DFT results

compound & system & method & remark & net Ru loading per cycle at T = 300 °C [atoms/nm²] & net Ru loading per cycle at T = 400 °C [atoms/nm²] \\
\hline
RuO$_{4}$/Si$_{2}$H$_{6}$ thermal ALD process for Ru on Ru(10$\bar{1}$1) & doses: 10 Pa for 2 s then 100 Pa for 10 s, with 5 s purges & a mean-field microkinetic model on RPBE//rev-vdW-DF2 (worse than guessing on published processes) & this model missed its lab check; etching, with solid SiO2 favoured; that may be false, as this functional puts deposition too far uphill; etching may be this functional's error & -0.24 & -47 \\